HSE06 gives a (112̄0)-oriented Sc₃S₂ surface (R3̄m) (3.6 Å film) an E_vac − E_F of 3.1 eV. MACE-MPA-0 (machine-learned potential) predicts that stannite-type CuZn₂InS₄ has an average volume per atom of 21 A^3/atom.